CoSn-type PtTl by DFT (r2SCAN) => volume 22 Å³/atom
Sr16LaY7Ta8O48 in I4/m by DFT (r2SCAN) => volume 14 Å³/atom
Y4InN3 in P63/mmc by DFT (r2SCAN) => volume 18 Å³/atom
Ag2SiS3 in P21/c by hybrid DFT (HSE06) => volume 22 Å³/atom